[DFT (PBEsol)] Sr2BaIn in P4mm, on the lattice of Sr2BaAl: electronic DOS in a window of about ±0.2 eV centered on the Fermi energy = 0.930 states/eV per atom, average electron speed at the Fermi level = 2.651 10⁵ m/s
[r2SCAN meta-GGA] CuAg3Zn4 in P4/mmm: electronic DOS in a window of about ±0.2 eV centered on the Fermi energy = 0.227 states/eV per atom